beta-Ga₂O₃ (C2/m, no. 12), Tc at the Ga position, charge +2, spin 1, on the Ga site with 6 O at a mean 2.00 Å, about C1 symmetry, nucleus: Ga with 6 O at 1.91 to 2.16 Å, 3.13 Å from the atom with the most spin; PBEsol on HSE06 geometries; ⁶⁹Ga quadrupole coupling constant: 19.8 MHz; Voronoi spin population of the atom: 0.015 electrons
wurtzite GaN (P63mc), Fe on Ga's site next to Zn on Ga's site, charge 0, spin 2, about C1 symmetry, nucleus: Ga with 4 N at 1.94 to 1.97 Å, 3.2 Å from the atom with the most spin; r²SCAN on HSE06 geometries; ⁶⁹Ga quadrupole coupling constant: 11.3 MHz; Voronoi spin population of the atom: 0.016 electrons